Calculated properties

According to r2SCAN+rVV10, the reaction OH* + phenol → OPh* + H2O (surface group's replacement) on OH-terminated α-cristobalite SiO2(101) with 4.9 OH nm⁻² as single silanols (simulation cell of area 1.63 nm²) (remark: not checked against measurements) has a ΔE‡ relative to the adsorbed reactants of 1.51 eV, a transition-state energy relative to the separated reactants of 0.56 eV and a ΔE‡_rev (adsorbed products → TS) of 1.02 eV.